{"compound": "AlH(N(CH₃)₂)(a) → Al(N(CH₃)₂)(a) + H(a) over Al-terminated NiAl(100)", "method": "rev-vdW-DF2", "Al-H distance in the transition state (breaking bond) [Å]": 3.10, "magnitude of the transition state's imaginary frequency (rigid slab) [cm-1]": 381, "zero-point correction to the forward barrier [eV]": -0.06}
{"compound": "AlH₂* → AlH* + H* on Al/Ru-terminated RuAl(110)", "method": "rev-vdW-DF2", "Al-H distance in the transition state (breaking bond) [Å]": 2.51, "magnitude of the transition state's imaginary frequency (rigid slab) [cm-1]": 389, "net Bader charge on the adsorbate in the transition state [e]": 0.83, "zero-point correction to the forward barrier [eV]": -0.05}